## an extra Ta atom in amorphous Ti42C17N41, relaxed from the largest voids, mean over sites
r2SCAN results
remark: a learned potential made the glass
Bader charge of Ta at the transition state of the easiest hop: 2.10 e
Bader volume of Ta at the transition state of the easiest hop: 12.4 Å3
magnetic moment of Ta at the easiest hop's saddle: 0.0 μB
minimum Ta–neighbour separation at the saddle point of the most facile hop: 1.98 Å